DFT results

Within GGA-PBEsol, a sheet of HgPSeS<sub>2</sub> is found to have an avg. NN distance r<sub>NN</sub> of 2.156 Å, a thickness between the outermost atoms of 4.348 Å, a cell length a of 6.298 Å, a b lattice parameter of 6.333 Å and an average P-site bond length (3 nearest neighbors) of 2.087 Å.

hexagonal TiNbS<sub>4</sub> in P-6m2 (sheared by +1.12% between the [11-20] and [1-100] axes) was studied in r2SCAN+D3(BJ), where its avg. NN distance r<sub>NN</sub> equals 2.449 Å, its shortest Ti–neighbor distance in the first coordination shell equals 2.429 Å and its longest Ti bond length in the first coordination shell equals 2.438 Å.